Simulation summary

Compound; Symmetry; Theory; Result
Al3CuSc2; No. 166; r2SCAN meta-GGA; "shear modulus 72.2 GPa; Young's modulus 175 GPa; Poisson ratio 0.21; density 3.81 g/cm³; hydrostatic bulk modulus 101 GPa; universal anisotropy index 0.04"
AuGaMg; No. 216; r2SCAN meta-GGA; "permittivity at 633 nm (ε1) -18; permittivity at 633 nm (ε2) 6.6"
Nb4Co2N; Fd-3m; r2SCAN meta-GGA; "plasma frequency 1.53 eV; rms Fermi velocity 1.51 ×10⁵ m/s; resistivity times mean free path 35.9 ×10⁻¹⁶ Ω m²; spin polarisation of current -72 %"
InMgSn6; No. 123; r2SCAN meta-GGA; "permittivity at 633 nm (ε1) -42; permittivity at 633 nm (ε2) 26"
Cl6Cs2GdNa double perovskite; -; r2SCAN+rVV10; highest NQR line (Cl) 2.69 MHz
BaEuGa4O8; No. 44; r2SCAN meta-GGA; "mean Bader basin volume (Ba) 25.5 Å³; mean Bader basin volume (Eu) 17.8 Å³; mean Bader basin volume (Ga) 9.0 Å³; mean Bader basin volume (O) 15.6 Å³"
Hf3ScV8; No. 8; r2SCAN meta-GGA; largest spin moment within a sphere 1.87 μB
LaSc5Al3; P63/mcm; r2SCAN meta-GGA; "reflectance (450 nm) 50 %; reflectance (550 nm) 48 %; reflectance (633 nm) 50 %; reflectance (650 nm) 51 %"
Fe3Ir4Ru; No. 51; r2SCAN meta-GGA; "nearest neighbours (Fe–Ir) 2.62 Å; nearest neighbours (Ru–Ir) 2.65 Å"
AgCo2Sc3; No. 123; r2SCAN meta-GGA; "mean Bader basin volume (Sc) 11.3 Å³; mean Bader basin volume (Co) 21.4 Å³; mean Bader basin volume (Ag) 25.7 Å³"
O4Sn3; No. 135; r2SCAN meta-GGA; "elastic constant (C11) 75.1 GPa; elastic constant (C12) 69.5 GPa; elastic constant (C13) 36.0 GPa; elastic constant (C33) 164 GPa; elastic constant (C44) 24.4 GPa; elastic constant (C66) 42.5 GPa"
C16H8F4N2; No. 15; r2SCAN+rVV10; "electron density of states mass 6.7 m_e; effective density of conduction states at 300 K 4.4e+20 per cm³; distance to the next conduction band 0.00 eV; hole mass 14 m_e; hole density of states mass 15 m_e; effective density of valence states at 300 K 1.4e+21 per cm³"
Magnéli phase O11Ti6; -; r2SCAN+U; bulk modulus 199 GPa
Ag2AuF6Ga; No. 12; r2SCAN meta-GGA; "elastic constant (C11) 137 GPa; elastic constant (C12) 32.1 GPa; elastic constant (C13) 55.8 GPa; elastic constant (C22) 64.2 GPa; elastic constant (C23) 44.1 GPa; elastic constant (C33) 85.1 GPa"
Cl9Li2Rb3U; No. 164; r2SCAN+U; "energy above hull 19 meV/atom; density 3.22 g/cm³"
S6SrY5; No. 12; r2SCAN meta-GGA; bulk modulus 91 GPa
Mg4Pt15V; No. 123; r2SCAN meta-GGA; "nearest neighbours (Pt–Pt) 2.72 Å; nearest neighbours (V–Pt) 2.72 Å; nearest neighbours (Mg–Pt) 2.76 Å"
CsHIKO; No. 11; r2SCAN+rVV10; "quadrupole coupling size (I) 92.5 MHz; highest NQR line (I) 27.7 MHz"
TiCu3; Pmmn; r2SCAN meta-GGA; "interband ε2 (3 eV) 13; interband ε2 (5 eV) 8.0"
InNiRhY; No. 216; r2SCAN meta-GGA; states at the Fermi level 0.82 per eV per atom
CuB2S4O16; P-1; r2SCAN meta-GGA; "electrons per atom (filled shells, Cu 3d) 9.2; band centre from the valence band top (filled shells, Cu 3d) -1.68 eV; electrons per atom (filled shells, B 2p) 1.1; band centre from the valence band top (filled shells, B 2p) -8.36 eV; electrons per atom (filled shells, S 3p) 1.3; band centre from the valence band top (filled shells, S 3p) -7.10 eV"
Ca2Cu3Si; R-3m; r2SCAN meta-GGA; "unscreened plasma energy of free electrons 4.96 eV; least unscreened plasma energy over polarisations 4.40 eV; lowest plasmon 13.41 eV; plasmonic quality −ε1/ε2 at 633 nm 1.2; sunlight absorbed by an opaque piece 29 %; daylight through a 10 nm film 40 %"
CuSnTe3Y; No. 62; r2SCAN+rVV10; "electron mass (along c) 0.41 m_e; electron mass (along b) 0.44 m_e; electron mass (along a) 0.69 m_e"
CsTiF4; P4/nmm; r2SCAN+U; net magnetic moment 0.00 μB per atom